Simulation summary

PET-OMat-S (machine-learned potential) predicts that La4Au3Ga (Pmm2, No. 25) (remark: without LO-TO splitting) has a maximum zone-center phonon frequency (no LO-TO splitting) of 137 cm^-1.
HSE12 predicts that Au2NiSn (P4/nmm, No. 129) (remark: doubtful: it relaxed to a cell whose proportions differ from the given one's by over 8%) has a DOS within ~0.2 eV of EF of 0.273 states/eV per atom.
HSE gives K2ScH5 (P4/mmm) a V/N of 19.7 A^3/atom.
r²SCAN gives Pd3Si (Pm-3m, No. 221) a V/N of 14.2 A^3/atom.
EAM (force field) predicts that Fe3CoPtNi7 (Pmm2) has a frequency of the lowest Γ-point optical mode (negative values denote imaginary frequencies) of 87.59 cm^-1.
r²SCAN predicts that Ga3Al2N4P (R3m) (at 6 GPa) has a relative volume change of -3.450 %.
GGA-PBEsol gives CdHg2ZnTe4 (R3m, No. 160) a bulk modulus B0 of 43 GPa.
WC gives CsK2Au3Sb2 (R-3m) (remark: without LO-TO splitting) a maximum zone-center phonon frequency (no LO-TO splitting) of 192 cm^-1.